At the DFT-PBEsol level, the band of the O-H stretch of hydrogen-bonded OH bonded to Si (one mode per cell) at the reacting site before the step O-HfCl3* + HCOOH → O-HfCl2(O2CH)* + HCl (earlier: HfCl4 binds at O-H and loses Cl as HCl) on SiO2(101) (α-cristobalite, 4.9 single silanols/nm²) (cell area 1.6 nm²) (remark: such values missed their lab check in r2SCAN+rVV10) shows a harm. freq. of 3441 1/cm.